Simulation summary

At the MS2 level, Sr3Ca2Bi2O2 (P-4m2) (remark: doubtful: it includes the strain energy of another functional's geometry) shows a mixing energy relative to Sr5Bi2O2 and Ca5Bi2O2 in the P4/mmm structure of 30.16 meV/atom.